Crystal & Symmetry & Case & Functional & Remark & Result \\
\hline
ordered AlSb$_{0.25}$As$_{0.75}$ & P3m1 & - & PET-OMat-S (machine-learned potential) & without LO-TO splitting & highest zone-center phonon 360 cm-1 \\
Bi$_3$Cu$_2$Au & P-3m1 & - & DFT (PBEsol) & - & density of states within about 0.4 eV of the Fermi level 0.432 states/eV per atom \\
ordered AlP$_{0.5}$Sb$_{0.5}$ & F-43m & - & RPBE & doubtful: it includes the strain energy of another functional's geometry & formation energy -0.32 eV/atom \\
Li$_2$HCl & R-3m & +3% uniaxial strain parallel to [1-100] & DFT (PBEsol) & - & mean transverse strain -0.762 % \\
CoZnBa$_2$P$_3$ & C2/m & - & DFT (PBE) & - & volume 23.2 Å³/atom \\
Ge$_4$C & I-4m2 & - & GFN1-xTB (tight binding) & - & volume 19.2 Å³/atom \\
monoclinic zirconium oxide & P2$_1$/c & under biaxial strain of -0.8% in the (100) plane & DFT (PBE) & - & longest distance from Zr to its first shell of neighbours 2.273 Å; strain normal to the (100) plane 0.605 % \\
ordered Sn$_{0.5}$Si$_{0.5}$C & P-4m2 & under biaxial strain of +1% in the (100) plane & DFT-LDA & - & energy relative to the unstrained cell 3.269 meV/atom; mean in-plane stress, positive in tension 4.219 GPa \\
NiCoSi$_2$ & Pmn2$_1$ & - & DFT (PBE) & - & density of states within about 0.2 eV of the Fermi level 0.313 states/eV per atom \\
CSi$_3$ & P3m1 & - & DFT (PBEsol) & - & density of states within about 0.2 eV of the Fermi level 0.193 states/eV per atom \\
MoTa$_3$ & P4/mmm & under biaxial strain of -1.5% in the (001) plane & DFT (PBEsol) & - & density of states within about 0.2 eV of the Fermi level 1.067 states/eV per atom \\
ZrSi$_3$O$_8$ & R3m & constrained to the TiSi$_3$O$_8$ lattice & DFT (PBEsol) & - & calculated band gap 4.67 eV \\